When the initial uptake of HfI4 after the inhibitor pyridine (100 Pa; a layer with a one-molecule gap in each cell wherever it stays) on clean Cu(111) vs. amorphous HfO<sub>2</sub> with 6.7 OH/nm² (precursor partial pressure 10 Pa) is calculated with transition-state theory on optB88-vdW//r²SCAN+rVV10 (no better than guessing on published processes) (remark: r2SCAN+rVV10 missed its lab check on sticking probabilities; first steps on ideal surfaces, not a film's selectivity; one patch of a glass that a learned potential made; this approach missed its lab check on selectivity; uptake on Cu(111) may be too low; uptake on HfO2 may be too high), the log10 of the uptake rate on Cu(111) over that on HfO2 (150 °C) is 0.0, the log10 of the uptake rate on Cu(111) over that on HfO2 (250 °C) is 0.0 and the log10 of the uptake rate on Cu(111) over that on HfO2 (350 °C) is -0.8.